{"formula": "amorphous hydrogenated silicon carbonitride (a-SiCN:H) containing 39 at.% hydrogen (Si36N22C28H54 model)", "case": "reaction Si-N + NH3 → Si-NH2 + H-N of one molecule with one Si-N bond, at one 1.72 Å bond picked as typical, with the attacked Si bonded to 3 N and 1 C, and the leaving N to 1 H and 2 Si at angles of 118° and 128° to the bond, at the transition state", "xc": "r2SCAN+rVV10", "remark": "the glass is a bond-switching model; other bonds change too; the highest of 2 saddles", "Bader charge of the attacked Si [e]": 3.02, "Bader charge of the leaving N [e]": -1.87, "Bader charge of the molecule's N [e]": -1.48, "Bader charge of the transferred H [e]": 0.52}